Simulation summary

titanium disilicide (TiSi2) (No. 63), interstitial W diffusion, cell edges ordered a < c < b | optB86b-vdW on r2SCAN geometries (remark: not checked against measurements) | migration energy along [100]: 2.13 eV | E_m in the (010) plane: 2.17 eV | upper bound on the barrier to 3D long-range migration, E_m: 3.30 eV | solution energy at the highest saddle point, relative to bulk W: 6.39 eV
a-InGaZnO4 surface at a coverage of 6.9 OH/nm², band of the symmetric N-C stretch of CH2 bonded to C and N (mixed with the C-C stretch of CH3 bonded to C; rock of CH3 bonded to C; the higher in wavenumber of 2 such; one mode per cell) at the reacting site before the step O-SiH2(NEt2)* + H2O → O-SiH2(OH)* + HNEt2 (earlier: SiH2(NEt2)2 binds at O-H and loses NEt2 as HNEt2), supercell cross-section 1.2 nm² | rev-vdW-DF2 (remark: such values missed their lab check in r2SCAN+rVV10; one small patch, and a learned potential made the glass) | harmonic frequency ω: 1011 cm⁻¹